Simulation summary

At the HSE06+D3(BJ) level, ZrSe3 (P21/m) (-1% uniaxial strain along [010]) shows a theoretical smallest direct gap of 0.975 eV, an E_strained − E_unstrained of 0.978 meV atom⁻¹ and a σ_uniaxial (tensile > 0) of -1.384 GPa.

According to rigid-ion Morse (force field), SnTi2Sr3O9 (P-3m1, trigonal) (remark: without LO-TO splitting) has a maximum zone-center phonon frequency (no LO-TO splitting) of 835 cm⁻¹.

According to HSE06 hybrid DFT, LuBa2O3F (P4/nmm, tetragonal) has an elastic stiffness coefficient c13 of 57.45 GPa, an elastic stiffness coefficient c33 of 141.7 GPa, an elastic stiffness coefficient c44 of 32.54 GPa, a Poisson's ratio ν_H in the Hill approximation of 0.297, a longitudinal sound speed in the polycrystalline material of 4.547 km/s and a polycrystalline transverse sound velocity of 2.442 km/s.

At the r2SCAN meta-GGA level, Ba2MgP2 (Cmc21) shows a theoretical smallest direct gap of 1.456 eV.